Simulation summary

## tetragonal intermetallic NbPd$_6$Sn (space group P4/mmm)
optB88-vdW results
V/N: 16.1 Å³ per atom

## orthorhombic ordered PbSnS$_{0.5}$Se$_{1.5}$ (space group Pmm2)
BEEF-vdW results
min. optical phonon freq. at Γ (imag. as negative): -93.89 cm-1

## TlGaCl2F4 (space group C2/m)
PET-MAD-S 1.6 (machine-learned potential) results
polycrystalline shear modulus in the Voigt-Reuss-Hill approximation: 23.42 GPa
Young's modulus (Voigt–Reuss–Hill average): 57.35 GPa
maximum phonon frequency at Γ (simulation cell): 513.8 cm-1
ν (Hill average): 0.225
polycrystalline P-wave velocity: 3.497 km s⁻¹
shear sound speed (polycrystalline): 2.085 km s⁻¹

## tetragonal intermetallic LaLu$_2$Ga$_2$ (space group I4/mmm)
DFT-HSE06 results
formation energy: -0.53 eV/atom

## tetragonal intermetallic YHf$_2$Rh$_3$ (space group P4/mmm)
PET-OMat-S (machine-learned potential) results
polycrystalline shear modulus in the Voigt-Reuss-Hill approximation: 41.49 GPa
Young's modulus (Voigt–Reuss–Hill average): 113.1 GPa
elastic constant C$_{11}$: 176.6 GPa
elastic constant C$_{12}$: 126.5 GPa
elastic constant C$_{13}$: 105.2 GPa
elastic constant C$_{33}$: 216.2 GPa

## orthorhombic chromium nitride (Cr$_4$N) (space group Cmmm), at 7.5 GPa
DFT-r2SCAN results
maximum first-shell N–neighbour separation r$_{max}$: 1.917 Å
dilatation ΔV/V: -2.412 %

## orthorhombic PtGe, +0.75% biaxial strain in the (100) plane
vdW-DF2 results
density of states within about 0.2 eV of the Fermi energy: 0.382 states/eV per atom
E$_{strained}$ − E$_{unstrained}$: 0.757 meV per atom
⟨σ$_∥$⟩ (tension positive): 0.640 GPa

## monoclinic Ta$_2$VCN$_2$ (space group Cm)
DFT-PBEsol results
min. optical phonon freq. at Γ (imag. as negative): 157.2 cm-1
λ: 0.342
electronic mean free path ℓ at 300 K: 4.697 nm

## CoCuSn2 (space group P-3m1)
DFT-HSE06 results
formation energy: 0.14 eV/atom

## orthorhombic BGaAl$_3$As$_5$ (space group Imm2)
DFT-PBEsol results
polycrystalline P-wave velocity: 5.727 km s⁻¹
shear sound speed (polycrystalline): 3.266 km s⁻¹
elastic Debye temperature θ$_D$: 392.7 K

## tetragonal LiCuInAlS$_4$ (space group I-4)
revPBE0 results
compression modulus: 54 GPa

## trigonal tin lead silicide (Sn$_2$PbSi) (space group P3m1), at 4.5 GPa
DFT-PBEsol results
V/N: 29.5 Å³ per atom

## Ti2FeIr2NiAl2 (space group P-4m2)
RPA@PBEsol results
remark: doubtful: it includes the strain energy of another functional's geometry
formation energy: -0.78 eV/atom

## rhombohedral Sb$_4$Al$_3$PAs$_6$ (space group R3m)
DFT-PBEsol results
remark: doubtful: it relaxed to a cell whose proportions differ from the given one's by over 8%
V/N: 27.8 Å³ per atom

## Ti2BiSbAs2 (space group Cm)
DFT-r2SCAN results
V/N: 19.9 Å³ per atom

## MgGeSbAsO8 (space group Cm)
DFT-PBEsol results
static k value: 11.7

## cubic francium thallium indium iodide (Fr$_2$TlInI$_6$) (space group Fm-3m)
DFT-HSE06 results
V/N: 49.3 Å³ per atom

## orthorhombic Cu$_2$ZnSnS$_2$Te$_2$ (space group Fmm2)
DFT (LDA) results
remark: without LO-TO splitting
top zone-centre optical mode: 295 cm-1

## orthorhombic intermetallic PtAu$_5$ (space group Cmmm), -3.6% biaxial strain in the (100) plane
HISS results
V/N: 16.7 Å³ per atom

## tetragonal ordered Hg$_{0.6}$Zn$_{0.4}$Te (space group I-4m2)
BLYP results
remark: without LO-TO splitting
top zone-centre optical mode: 168 cm-1

## 1T-TiSe2 (space group P-3m1)
HSE12+SOC results
density of states within about 0.4 eV of the Fermi energy: 0.145 states/eV per atom

## Cr3N2 (space group R-3m), -0.8% uniaxial strain along [1-100]
DFT-r2SCAN results
min. optical phonon freq. at Γ (imag. as negative): 161.1 cm-1

## orthorhombic LaSrSb$_2$As$_2$ (space group Amm2)
LDA+U results
remark: doubtful
density of states within about 0.2 eV of the Fermi energy: 0.359 states/eV per atom

## trigonal rubidium yttrium sulfide (RbYS$_2$) (space group P-3m1)
WC results
calculated E$_g$ (direct): 2.680 eV